Q: What does HSE06 give for an interface-adjacent O vacancy for o-Hf0.5Zr0.5O2(100) on a-SiO2 (layer: amorphous SiO2, distance from interface 1: 0.6 Å, bonded atoms: 1 Hf + 1 Si) (remark: one site in one model; includes a wider rearrangement of the stack; not converged with the cell's size; this method missed its lab check)?
A: The transition level above valence band of orthorhombic Hf0.5Zr0.5O2 (+2/0) is 4.19 eV, the transition level below conduction band of orthorhombic Hf0.5Zr0.5O2 (+2/0) is 1.37 eV, the transition level above valence band of amorphous SiO2 (+2/0) is 4.74 eV and the transition level below conduction band of amorphous SiO2 (+2/0) is 2.73 eV.